formula, case, functional, remark, stable charge with the Fermi level at the VBM of amorphous InGaZnO4 [e], stable charge with the Fermi level at the CBM of amorphous InGaZnO4 [e]
V_O defect in the interface region of a-SiO2 on a-InGaZnO4, 3.1 Å into the a-InGaZnO4 from interface 2, HISS, one site in one model; shallow levels aren't counted; a lower structure may be missing, 2, 0.00